Formula & Symmetry & Functional & Remark & Formation energy from the elements [eV atom⁻¹] \\
\hline
C₅H₄N₂Se₂ & P2₁/m & LDA & doubtful: it includes the strain energy of another functional's geometry & 0.06 \\
CaCrH₆ & R-3 & r²SCAN+rVV10 & - & -0.01 \\
Co2HfZr2S8 & C2/m & r2SCAN & doubtful: a missing or small moment may come from starting with too little spin, or none & -1.25 \\
CoWF₆ & R-3 & r2SCAN & - & -2.45 \\
Ga3AlP3As & Pmm2 & PBEsol & - & -0.41 \\
ZrCu₂Sn & P6₃/mmc & PET-OMat-S (machine-learned potential) & - & -0.27 \\
Y3Sb2Te & P-3m1 & r2SCAN & - & -1.51 \\
Ca₂AgAuAs₂ & P-6m2 & r²SCAN-L & doubtful: it includes the strain energy of another functional's geometry & -0.84 \\